DFT results

Within r²SCAN shifted to the HSE06 gap, KMg$_3$PdAs$_3$O$_{12}$ in C2/c is found to have a long-wavelength index of refraction of 1.77, an electronic contribution to the dielectric constant of 3.12, a refractive index at 589 nm of 1.79, an optical birefringence (λ → ∞) of 0.107, a birefringence at a wavelength of 589 nm of 0.119 and an Abbe no. of 41.
Within r²SCAN+rVV10 shifted to the HSE06 gap, Nb$_6$Ba$_{11}$S$_{28}$ in P1 is found to have a long-wavelength index of refraction of 2.77, an electronic contribution to the dielectric constant of 7.67, a refractive index at 589 nm of 3.38, an optical birefringence (λ → ∞) of 0.020, a birefringence at a wavelength of 589 nm of 0.143 and an E$_{onset}$ (direct absorption, α = 1/μm) of 1.63 eV.
Cu$_2$NdLaO$_2$S$_2$ in P4mm was studied in r²SCAN shifted to the HSE06 gap, where its long-wavelength index of refraction equals 2.49, its electronic contribution to the dielectric constant equals 6.21, its refractive index at 589 nm equals 2.63, its optical birefringence (λ → ∞) equals 0.115, its birefringence at a wavelength of 589 nm equals 0.156 and its Abbe no. equals 12.
Within r²SCAN+rVV10 shifted to the HSE06 gap, C3H7ClOSn in P21/c is found to have a long-wavelength index of refraction of 1.80, an electronic contribution to the dielectric constant of 3.22, a refractive index at 589 nm of 1.84, an optical birefringence (λ → ∞) of 0.044, a birefringence at a wavelength of 589 nm of 0.054 and an Abbe no. of 25.
TbB3O6 in C2/c was studied in r²SCAN shifted to the HSE06 gap, where its long-wavelength index of refraction equals 1.73, its electronic contribution to the dielectric constant equals 3.00, its refractive index at 589 nm equals 1.75, its optical birefringence (λ → ∞) equals 0.068, its birefringence at a wavelength of 589 nm equals 0.071 and its Abbe no. equals 73.
Cd$_5$V$_3$O$_{25}$P$_6$ in C2/c was studied in r²SCAN+U shifted to the HSE06 gap, where its long-wavelength index of refraction equals 1.77, its electronic contribution to the dielectric constant equals 3.13, its refractive index at 589 nm equals 1.79, its optical birefringence (λ → ∞) equals 0.035, its birefringence at a wavelength of 589 nm equals 0.039 and its Abbe no. equals 45.
TiNaO$_2$ in C2/m was studied in r²SCAN+U shifted to the HSE06 gap, where its long-wavelength index of refraction equals 1.99, its electronic contribution to the dielectric constant equals 3.95, its refractive index at 589 nm equals 2.11, its optical birefringence (λ → ∞) equals 0.207, its birefringence at a wavelength of 589 nm equals 0.376 and its E$_{onset}$ (direct absorption, α = 1/μm) equals 2.44 eV.
RbAc2NpO6(O2) in P2/m was studied in r²SCAN shifted to the HSE06 gap, where its long-wavelength index of refraction equals 2.05, its electronic contribution to the dielectric constant equals 4.20, its refractive index at 589 nm equals 2.15, its optical birefringence (λ → ∞) equals 0.062, its birefringence at a wavelength of 589 nm equals 0.035 and its E$_{onset}$ (direct absorption, α = 1/μm) equals 3.01 eV.
Tl$_3$LiTe$_2$Se$_6$ in C2/m was studied in r²SCAN+rVV10 shifted to the HSE06 gap, where its long-wavelength index of refraction equals 5.08, its electronic contribution to the dielectric constant equals 25.8, its refractive index at 589 nm equals 4.83, its optical birefringence (λ → ∞) equals 0.578, its birefringence at a wavelength of 589 nm equals 0.793 and its E$_{onset}$ (direct absorption, α = 1/μm) equals 0.66 eV.
TiFeTe in F$\bar{4}$3m was studied in r²SCAN shifted to the HSE06 gap, where its long-wavelength index of refraction equals 3.94, its electronic contribution to the dielectric constant equals 15.5, its refractive index at 589 nm equals 4.69, its E$_{onset}$ (direct absorption, α = 1/μm) equals 2.64 eV, its calculated excess of the optical onset over the energy gap equals 0.61 eV and its E$_{onset}$ (direct absorption, α = 10/μm) equals 2.86 eV.
Within r²SCAN shifted to the HSE06 gap, Sr$_2$P$_2$O$_7$ in C2/m is found to have a long-wavelength index of refraction of 1.59, an electronic contribution to the dielectric constant of 2.53, a refractive index at 589 nm of 1.60, an optical birefringence (λ → ∞) of 0.022, a birefringence at a wavelength of 589 nm of 0.023 and an Abbe no. of 78.
Within r²SCAN shifted to the HSE06 gap, VCu$_2$KSe$_4$ in Ama2 is found to have a long-wavelength index of refraction of 2.64, an electronic contribution to the dielectric constant of 6.96, a refractive index at 589 nm of 3.28, an optical birefringence (λ → ∞) of 0.114, a birefringence at a wavelength of 589 nm of 0.086 and an E$_{onset}$ (direct absorption, α = 1/μm) of 1.87 eV.
Y$_2$TmCs$_3$S$_6$ in C2/m was studied in r²SCAN+rVV10 shifted to the HSE06 gap, where its long-wavelength index of refraction equals 2.17, its electronic contribution to the dielectric constant equals 4.70, its refractive index at 589 nm equals 2.26, its optical birefringence (λ → ∞) equals 0.047, its birefringence at a wavelength of 589 nm equals 0.059 and its Abbe no. equals 16.
C$_{24}$H$_{23}$NO$_5$S in P1 was studied in r²SCAN+rVV10 shifted to the HSE06 gap, where its long-wavelength index of refraction equals 1.76, its electronic contribution to the dielectric constant equals 3.10, its refractive index at 589 nm equals 1.82, its optical birefringence (λ → ∞) equals 0.283, its birefringence at a wavelength of 589 nm equals 0.343 and its Abbe no. equals 16.
Si$_2$H$_6$Se in P4$_3$2$_1$2 was studied in r²SCAN+rVV10 shifted to the HSE06 gap, where its long-wavelength index of refraction equals 1.85, its electronic contribution to the dielectric constant equals 3.41, its refractive index at 589 nm equals 1.89, its optical birefringence (λ → ∞) equals 0.059, its birefringence at a wavelength of 589 nm equals 0.067 and its Abbe no. equals 26.
Rb$_3$Cs$_2$AtO$_6$ in C2/m was studied in r²SCAN shifted to the HSE06 gap, where its long-wavelength index of refraction equals 1.80, its electronic contribution to the dielectric constant equals 3.25, its refractive index at 589 nm equals 1.86, its optical birefringence (λ → ∞) equals 0.029, its birefringence at a wavelength of 589 nm equals 0.040 and its E$_{onset}$ (direct absorption, α = 1/μm) equals 3.03 eV.